First-principles data

formula & symmetry & theory & second-order elastic constant C$_{46}$ [GPa] \\
\hline
Cu2InF8 & C2/m & DFT (r2SCAN) & 7.4 \\